Task: estimate the optB88-vdW//rev-vdW-DF2 result for CHCCHCHCC/D0_23-ZrAl3(110) (Al-terminated) (remark: the same calculation in rev-vdW-DF2 missed its lab check).
Answer: formation energy relative to CH4(g) and H2(g) 7.63 eV

Task: estimate the r2SCAN-D4//rev-vdW-DF2 result for solid Pb(C9H10NS2)2 (C9H10NS2 has SMILES CN(Cc1ccccc1)C(=S)[S-]) (molecular crystal, space group P2/c, 2 formula units per primitive cell) (remark: the same calculation in rev-vdW-DF2 missed its lab check on differences between like compounds; melting and decomposition are ignored; this method overstates metal-organics' vapor pressures, on average over tenfold).
Answer: log10 of the 25 °C saturation vapor pressure in Pa -13.8, log10 of the 275 °C saturation vapor pressure in Pa 1.3, log10 of the 325 °C saturation vapor pressure in Pa 2.8, log10 of the 375 °C saturation vapor pressure in Pa 4.1 and T_subl at p_sat = 1 Torr 573 K

Q: What does r²SCAN give for a Zn atom (bonded to 4 O; 2.52 Å from the defect) at interstitial H (charge -1; as a hydroxyl; nearest metals Zn at 2.2 Å, Zn at 2.3 Å, Zn at 2.4 Å, Zn at 2.5 Å and Zn at 2.8 Å) in amorphous Ga-Zn oxide (Ga:Zn = 1:1) (remark: such values missed their lab check; a learned potential made the glass; metals trap two of the electrons; includes a lasting rearrangement of the glass; the sign means little, as η is near 1)?
A: The C_Q (e²qQ/h) of ⁶⁷Zn is -13.9 MHz and the asymmetry parameter η of the electric field gradient tensor is 1.

Task: estimate the HSE06 result for the fluorine-on-oxygen substitutional defect in amorphous indium-gallium-zinc oxide (In:Ga:Zn molar ratio of 2:1:1) (oxygen site, original nearest neighbors: Ga 1.84 Å, Zn 1.86 Å, In 2.14 Å) (remark: a learned potential made the glass; not checked against measurements; one site in one model; includes a lasting rearrangement of the glass).
Answer: Fermi level, counted upwards from the conduction band minimum, at which the ion takes two electrons and parts into a neutral O vacancy and a distant ion (charge +1) 0.78 eV

Task: estimate the TASK result for near-interfacial V_O defect with one H atom added, a-La2O3 on a-SiO2 (6.0 Å into the a-SiO2 from interface 1) (remark: one site in one model; includes a wider rearrangement of the stack; the same calculation in HSE06 missed its lab check).
Answer: +1/0 trap level above the valence band edge of amorphous La2O3 2.41 eV and 0/-1 trap level above the valence band edge of amorphous La2O3 3.22 eV

Task: estimate the rev-vdW-DF2 result for the reaction H2* → 2 H* on Si-terminated IrSi(011) (axes b < a < c) precovered with 12.7 H per nm² (slab cell with a surface area of 1.57 nm²) (remark: this method missed its lab check on clean surfaces' barriers; DFT didn't follow the whole path).
Answer: forward barrier Ea,fwd, referenced to the adsorbed reactant 0.16 eV, reverse activation energy relative to the separately adsorbed products 0.62 eV and apparent activation barrier, referenced to the gas-phase reactant 0.10 eV

Q: What does r2SCAN on HSE06 geometries give for the Al–Al complex (Al_{Y}–Al_{Y}) in cubic Y2O3 (Ia-3) (charge -1, spin 1/2, on the Y site with 6 O at a mean 2.28 Å and the Y site with 6 O at a mean 2.28 Å, about C1 symmetry, nucleus: Y with 6 O at 2.23 to 2.39 Å, 3.76 Å from the atom with the most spin) (remark: hardly checked against measurements for such a metal; the orbital term is left out, and may be large; the isotropic part lacks core polarization)?
A: The isotropic HFCC of ⁸⁹Y is -39.9 MHz and the ⁸⁹Y dipolar hyperfine coupling constant T (A∥ = A_iso + 2T) is -4.44 MHz.

Q: What does DD-r2SCAN give for the Ge–C complex (Ge_{Si}–C_{i}) in Si-I (μ_tot(q = +1) = 1 μB, μ_tot(q = 0) = 0 μB)?
A: The total mass-weighted distortion ΔQ (+1/0) is 0.88 amu^½ Å and the maximum atomic displacement between charge states +1 and 0 is 0.07 Å.